Calculated properties

Calculations on SnGa$_2$MnO$_6$ (P$\bar{6}$m2) with DFT-PBE yield a near-Fermi-level density of states (DOS, window half-width ≈ 0.2 eV) of 0.215 states/eV per atom, a spin polarization near the Fermi level of 17.72 % and a maximum site-projected spin moment of 3.838 μB.